First-principles data

According to DFT-PBEsol, V2GaB2 (space group Cmmm) has a modulus of elasticity in shear of 135 GPa and a Young modulus of 335 GPa.